Within r²SCAN+rVV10, monoclinic (P21/c) ZrO2 with Sc on 6.25% of the cation sites, compensating vacancies on 1.56% of the O sites and uncompensated vacancies on 3.12% of the O sites (stress-free, one quasi-random Zr30Sc2O61 cell) (remark: not checked against measurements) is found to have a Hill bulk modulus of 182 GPa and a Hill shear modulus of 86 GPa.

the PH3/RuAl(110) adsorption system with a bare substrate (not dissociated, surface concentration 1.00E14 cm-2) was studied in r²SCAN+rVV10 (remark: this method missed its lab check; at best metastable, as a reacted form is lower in r2SCAN+rVV10), where its adsorption energy (negative if bound) equals -1.90 eV.

Y on Si's site in zinc-blende SiGe (F-43m) (an ordered alloy, net spin 1 μB at charge 0 and 0 μB at charge -1) was studied in HSE06 hybrid DFT (remark: from an extrapolated curve; such barriers missed their lab check, and real ones can be far lower), where its classical capture barrier from the configuration-coordinate curves (hole capture at charge -1) equals 0.04 eV.

monoclinic (P21/c) ZrO2 with Tm on 18.8% of the cation sites and compensating vacancies on 4.69% of the O sites (stress-free, one quasi-random Zr26Tm6O61 cell) was studied in r2SCAN meta-GGA (remark: not checked against measurements; the monoclinic phase is strongly distorted), where its shortest edge of the pseudocubic cell equals 5.211 Å, its middle edge of the pseudocubic cell equals 5.214 Å and its longest edge of the pseudocubic cell equals 5.348 Å.

Within r2SCAN meta-GGA, MoAl5 (R-3c) is found to have a lattice constant a (hexagonal axes) of 4.904 Å and a lattice constant c (hexagonal axes) of 26.212 Å.

the gas-phase reaction GaH3(PH3) → GaH3 + PH3 was studied in ωB97M(2)//PBE0-D3(BJ) (remark: this method missed its lab check), where its bond dissociation enthalpy at 298 K equals 48.4 kJ/mol.

Within scalar-relativistic r²SCAN, the isolated neutral Cd–Ir diatomic system (lowest-energy state found, classical scattering from the repulsive branch, Ir incident on Cd at rest, as a function of laboratory energy) (remark: not checked against measurements) is found to have a nuclear stopping cross section (at 271 eV) of 690 eV Å², a nuclear stopping cross section (at 813 eV) of 1350 eV Å², a nuclear stopping cross section (at 2710 eV) of 2620 eV Å² and a nuclear stopping cross section (at 8130 eV) of 4460 eV Å².

Within rev-vdW-DF2, Pt_5/ML-MoS2 (ML = monolayer) (without surface reaction) (remark: the same calculation in r2SCAN+rVV10 missed its lab check) is found to have an energy of the heaped or upright form less the flat-lying form of -1.18 eV.

W_2 cluster on TiN(111) with O at 100% of the next-layer N sites was studied in r²SCAN+rVV10 (remark: an idealized termination; this method missed its lab check; reactions weren't searched for, so a lower one may exist), where its energy of a form that breaks surface bonds, relative to the lowest intact form equals -1.97 eV.

Within PBEsol + Landauer transport, the bcc W(110) / one sheet of graphene / fcc Cu(111) junction (listed from the bottom up, matched at 7:9:9 surface cells, strained by up to 2.6%, each crystal's close-packed rows turned from the last one's by 6° then 0°, taking the sheet's zigzag rows) (remark: the same calculation in r2SCAN missed its lab check on sharp joins of pure metals; an idealized interface) is found to have a specific resistance of 4.60 fΩ m², a mean electron reflection probability (incident from the lower W) of 80.6 %, a mean electron reflection probability (incident from the upper Cu) of 84.2 % and a Landauer conductance per area of 0.1790 ×10¹⁵ S/m².

P on C's site next to a vacancy of Si in 4H-SiC (P63mc) (on the hexagonal site of C and the quasi-cubic site of Si, net spin 1 μB at charge -2 and 0 μB at charge -3, in a metastable form at charge -3) was studied in r2SCAN meta-GGA (remark: the same atoms are lower as another defect; such energies were too low in their lab check), where its vertical photoionization energy (electron release from charge -3) equals 0.40 eV and its vertical emission energy if radiative (hole capture at charge -3) equals 2.21 eV.

Within r2SCAN meta-GGA, off-center C on Ni's site in NiSi2 (nickel disilicide) (Fm-3m) (remark: the real crystal may never be dilute in its defects) is found to have a relaxation volume (192-site supercell) of 0.6 Å³, a distance from the defect atom to the nearest Si atom of 1.82 Å, a displacement of the C defect atom from the center of its site of 1.04 Å and a Bader charge of the C defect atom of -2.66 e.

Within PW6B95-D3(BJ)//ωB97X-D3(BJ), the gas-phase protolysis Cu(acac)2 + HI → Cu(acac)I + Hacac (Hacac: acetylacetone (enol), acac: acetylacetonate) (remark: the same calculation in ωB97M-V missed its lab check on transition metals' reaction enthalpies) is found to have a reaction enthalpy at 298 K of -12.7 kJ/mol.

the isolated neutral Rb–Ir diatomic system (lowest electronic state found, head-on collision, vs. center-of-mass energy) was studied in scalar-relativistic r²SCAN (remark: not checked against measurements; lacks spin-orbit coupling, which matters here), where its distance of closest approach (at 1 eV) equals 1.973 Å, its distance of closest approach (at 3 eV) equals 1.837 Å, its distance of closest approach (at 10 eV) equals 1.640 Å, its distance of closest approach (at 30 eV) equals 1.430 Å and its distance of closest approach (at 100 eV) equals 1.175 Å.

non-polar orthorhombic (Pbcn) HfO2 with Al on 3.12% of the cation sites and Ta on 3.12% of the cation sites (stress-free, one quasi-random Hf30AlTaO64 cell) was studied in r²SCAN+rVV10 (remark: not checked against measurements), where its energy relative to the polar Pca21 phase equals 40.1 meV per formula unit.

The reaction P-O + NH3 → P-NH2 + H-O of one molecule with one P-O bond in B- and P-doped silica glass with B:P:Si = 3:2:14 (simulated as Si28B6P4O75) (for a single site chosen for its low-energy transition state, bond length 1.56 Å, the P under attack bound to 4 O and the departing O to 1 B and 1 P at 110° to that bond) was studied in PBE0-D3(BJ) on r²SCAN+rVV10 geometries (remark: the glass is a bond-switching model; the highest of 2 saddles), where its calculated gap of the cell at Γ (at the transition state) equals 7.07 eV.